First-principles data

Q: What does DFT-r2SCAN give for Hg4Si3GeSe4 (space group Cm)?
A: The highest Γ-point phonon frequency of the simulation cell is 309.9 1/cm.

Q: What does HSE06+D3(BJ) give for C4F12P2 (space group P-1) (at 0.5 GPa)?
A: The lowest q = 0 optical phonon frequency ν_opt (minus sign if imaginary) is 19.07 1/cm.

Task: estimate the DFT-r2SCAN result for Sr2LuSbO6 (space group C2/m).
Answer: ρ 6.859 g/cm^3, mean nearest-neighbour distance 2.112 angstrom, cell length a 9.984 angstrom, unit cell dimension b 5.789 angstrom, c-axis length 5.825 angstrom and conventional unit cell angle β 125.2 degrees
When Sr2LuSbO6 (cubic, Fm-3m) is measured, the density is 6.9 g/cm³.

Task: estimate the DFT-HSE06 result for Ga2BP3 (space group P3m1) (-2.25% (0001) biaxial strain, out-of-plane dimension fixed).
Answer: theoretical bandgap energy 1.36 eV

Task: estimate the DFT (LDA) result for MnP-type WP (space group Pnma) (+4.5% biaxial strain in the (001) plane, other dimensions held).
Answer: electronic density of states near the Fermi level (within about 0.2 eV) 0.528 states/eV per atom

Q: What does DFT-r2SCAN give for La2Rh2Ag (space group P2/m) (-1.2% biaxial strain in the (001) plane)?
A: The electronic density of states near the Fermi level (within about 0.2 eV) is 0.507 states/eV per atom, the strain energy is 3.400 meV per atom and the average in-plane normal stress (+ tensile, − compressive) is -2.061 GPa.

Q: What does revTPSS give for La2Cu (space group R-3m) (remark: doubtful: it includes the strain energy of another functional's geometry)?
A: The E_form is 0.17 eV atom⁻¹.

Q: What does HSE12s give for EuAgSF (space group P4/nmm)?
A: The maximum local spin moment is 6.894 Bohr magnetons.

Task: estimate the DFT-r2SCAN result for ordered Zr0.5Ti2.5O (space group Imm2) (remark: doubtful: the cell and its end members may not have kept one structure).
Answer: excess enthalpy over a mechanical mixture of R-3c Zr3O and R-3c Ti3O -3.344 meV per atom

Task: estimate the DFT-PBEsol result for Sc2HfPd intermetallic (space group P4/mmm).
Answer: direction-averaged ρλ 9.091 10⁻¹⁶ Ω m², resistivity–mean free path product in the basal plane 7.487 10⁻¹⁶ Ω m², ρ_0λ along c 15.91 10⁻¹⁶ Ω m², Poisson's ratio ν_H in the Hill approximation 0.307, longitudinal wave speed c_L in a polycrystal 4.406 km s⁻¹ and shear sound speed (polycrystalline) 2.325 km s⁻¹

Q: What does PET-MAD-S 1.6 (machine-learned potential) give for SrZn2Bi2 intermetallic (space group P-3m1)?
A: The compression modulus is 38 GPa.

Task: estimate the DFT-PBEsol result for AlZn3 intermetallic (space group R-3m).
Answer: compression modulus 85 GPa

Q: What does DFT-PBEsol give for titanium nitride (ε_biax = +2% in the (111) plane)?
A: The theoretical bandgap energy is 0.00 eV.
As measured, unstrained TiN (rock-salt (B1), Fm-3m) has a band gap of 0 eV (a metal, no gap).

Task: estimate the PET-OMAD-S (machine-learned potential) result for the calcium lanthanum selenide CaLaSe2 (space group P4/mmm).
Answer: mean atomic volume 26.4 Å3/atom

Q: What does PET-OMAD-S (machine-learned potential) give for LaAu4 intermetallic (space group I4/mmm)?
A: The mean atomic volume is 21.2 Å3/atom.

Q: What does DFT-PBEsol give for ordered AlP0.5As0.5 (space group R3m)?
A: The E_form is -0.50 eV atom⁻¹.